GeSc$_2$SeTe$_3$(010) (Imm2), 8.6 Å thick by PBEsol (remark: doubtful: it includes the strain energy of another functional's geometry) → surface energy σ 0.42 J/m2
ordered Sc$_{0.5}$Al$_{0.5}$N(11-20) (R3m), 8.2 Å thick by r2SCAN → surface energy σ 1.57 J/m2